Calculated properties

Within r²SCAN, orthorhombic ScHf₃Ru₄ [Pmmm, orthorhombic] is found to have a mean Bader charge on scandium atoms of 1.54 e, a mean Bader charge on hafnium atoms of 1.56 e and a mean Bader charge on ruthenium atoms of -1.56 e.
Within r2SCAN+rVV10, C5H5N2NaO4 [P-1] is found to have an elastic constant C11 of 26.8 GPa, an elastic constant C12 of 14.1 GPa, an elastic constant C13 of 7.7 GPa, an elastic constant C22 of 36.3 GPa, an elastic constant C23 of 21.6 GPa and an elastic constant C33 of 74.0 GPa.